First-principles data

A neutral O vacancy (site 1 of 4) in HfTiGe2O8 (Imm2) (24-atom cell) was studied in SG4, where its computed ε(lowest unoccupied) − ε(highest occupied) equals 0.185 eV.